Computed values

* zinc blende Al0.67Sc0.33N with Zn on 8.33% of the cation sites and O on 8.33% of the anion sites, stress-free, one quasi-random Al28Sc16Zn4N44O4 cell: LDA (remark: not checked against measurements) lattice constant a 4.506 Å